Compound, System, Method, Remark, Result
clean tungsten (110) surface, "reaction [C6H5N]H* + AlEt3 → [C6H5N]AlEt2* + C2H6 (AlEt3 = triethylaluminium) at a full inhibitor layer of aniline (bound by aniline → C6H6N* + ½ H2; 2.7 per nm²), 1.48 nm² supercell, gas pressure 10 Pa", transition-state theory on r2SCAN+rVV10, not checked against measurements; with estimated vibrations, log10 of the desorption rate constant of the gaseous product in s⁻¹ at 250 °C 11.7; decadic logarithm of the reaction probability per incident molecule at 250 °C -4.0
OH-terminated amorphous SiO₂ (4.1 OH nm⁻²), "reaction O-H* + Ru(EtCp)2 → O-Ru(EtCp)* + EtCpH (Ru(EtCp)2 = bis(ethylcyclopentadienyl)ruthenium) at a full inhibitor layer of (dimethylamino)trimethylsilane (bound by SiMe3(NMe2) + H* → SiC3H9* + C2H7N; 2.8 per nm²), less one molecule per cell,, 1.45 nm² supercell, gas pressure 10 Pa", transition-state theory on r2SCAN+rVV10, not checked against measurements; one patch of a glass that a learned potential made; the slab has a lower form; with estimated vibrations, log10 of the desorption rate constant of the gaseous product in s⁻¹ at 250 °C 7.9
OH-terminated amorphous HfO₂ (6.7 OH nm⁻²), "reaction O-H* + Si3H8 → O-SiH(SiH3)2* + H2, 1.19 nm² supercell, gas pressure 10 Pa", transition-state theory on ωB97M-V//r2SCAN+rVV10, not checked against measurements; one patch of a glass that a learned potential made, log10 of the desorption rate constant of the gaseous product in s⁻¹ at 250 °C 12.9
clean ruthenium (0001) surface, "reaction C9H22NO3Si* → C9H21NO3Si + H* at a full inhibitor layer of (3-aminopropyl)triethoxysilane (bound by APTES → SiC9H22NO3* + ½ H2; 1.3 per nm²), 1.57 nm² periodic slab model", transition-state theory on r2SCAN+rVV10, this method missed its lab check on layers' densities and losses, log10 of the desorption rate constant of the gaseous product in s⁻¹ at 250 °C -12.0
OH-terminated amorphous Al₂O₃ (7.2 OH nm⁻²), "reaction O-H* + GaCl3 → O-GaCl2* + HCl at a full inhibitor layer of (dimethylamino)trimethylsilane (bound by SiMe3(NMe2) + H* → SiC3H9* + C2H7N; 2.7 per nm²), 1.11 nm² supercell, gas pressure 10 Pa", transition-state theory on r2SCAN+rVV10, not checked against measurements; one patch of a glass that a learned potential made; the slab has a lower form; with estimated vibrations, log10 of the desorption rate constant of the gaseous product in s⁻¹ at 250 °C 12.5
bare TiN(100), "reaction [C2H3O2]* + Ru(C6H6)(chd) → [C2H3O2]Ru(C6H6)* + chd (Ru(C6H6)(chd) = (benzene)(1,3-cyclohexadiene)ruthenium) at a full inhibitor layer of acetic acid (bound by AcOH → C2H3O2* + ½ H2; 5.6 per nm²), 1.78 nm² cell, gas at 10 Pa", transition-state theory on optB88-vdW//r2SCAN+rVV10, not checked against measurements; a spectator ligand has slipped on or left its metal; with estimated vibrations, log10 of the desorption rate constant of the gaseous product in s⁻¹ at 250 °C 12.1
H-passivated Si(110) with a single H bonded to every outermost Si atom, "reaction Mo(CO)6 → Mo(CO)5* + CO, 1.25 nm² supercell, gas pressure 10 Pa", transition-state theory on HSE06-D3(BJ)//r2SCAN+rVV10, not checked against measurements, log10 of the desorption rate constant of the gaseous product in s⁻¹ at 250 °C 13.0
"amorphous MoO3 with 4.1 OH per nm² (a model of molybdenum's native oxide), carrying the product of O-H* + Ru(acac)3 → O-Ru(acac)2* + Hacac", "reaction Ru(acac)2* + H2 → RuH(acac)* + Hacac, 1.46 nm² supercell, gas pressure 10 Pa", transition-state theory on r2SCAN+rVV10, not checked against measurements; one patch of a glass that a learned potential made; the precursor's own reaction is doubtful, log10 of the desorption rate constant of the gaseous product in s⁻¹ at 250 °C 0.1; decadic logarithm of the reaction probability per incident molecule at 250 °C -17.7
"β-Si3N4(0001) with 6.0 OH and 6.0 NH per nm², carrying the product of O-H* + Mo(MeCp)(CO)2(NO) → O-Mo(CO)2(NO)* + MeCpH", "reaction Mo(CO)2(NO)* + H2 → Mo(CO)(NO)(H2)* + CO, 1.50 nm² supercell, gas pressure 10 Pa", transition-state theory on optB88-vdW//r2SCAN+rVV10, not checked against measurements; the precursor's own reaction is doubtful; the slab has a lower form, log10 of the desorption rate constant of the gaseous product in s⁻¹ at 250 °C 12.9
"monoclinic ZrO₂(1̄11), hydroxylated (4.5 bridging OH per nm²)", "reaction [C4H10O3P]H* + Ru(EtCp)2 → [C4H10O3P]Ru(EtCp)* + EtCpH (Ru(EtCp)2 = bis(ethylcyclopentadienyl)ruthenium) at a full inhibitor layer of butylphosphonic acid (bound by BuPO3H2 + OH* → PC4H10O3* + H2O; 4.5 per nm²), 1.33 nm² supercell, gas pressure 10 Pa", transition-state theory on optB88-vdW//r2SCAN+rVV10, not checked against measurements; the reference layer relaxed to a lower form; with estimated vibrations, log10 of the desorption rate constant of the gaseous product in s⁻¹ at 250 °C 7.0
OH-terminated amorphous Ta₂O₅ (4.7 OH nm⁻²), "reaction O-H* + MoCp2H2 → O-MoH(C5H5)2* + H2 (MoCp2H2 = bis(cyclopentadienyl)dihydridomolybdenum), 1.27 nm² supercell, gas pressure 10 Pa", transition-state theory on optB88-vdW//r2SCAN+rVV10, not checked against measurements; a structure isn't fully relaxed; one patch of a glass that a learned potential made; the slab has a lower form, log10 of the desorption rate constant of the gaseous product in s⁻¹ at 250 °C 12.7
pristine (110) surface of NiAl, "reaction [C4H9S]* + HfCl4 → Cl* + [C4H9S]HfCl3 at a full inhibitor layer of butanethiol (bound by BuSH → C4H9S* + ½ H2; 6.5 per nm²), 0.92 nm² supercell, gas pressure 10 Pa", transition-state theory on optB88-vdW//r2SCAN+rVV10, not checked against measurements; the separated products may be too high; with estimated vibrations, log10 of the desorption rate constant of the gaseous product in s⁻¹ at 250 °C 11.4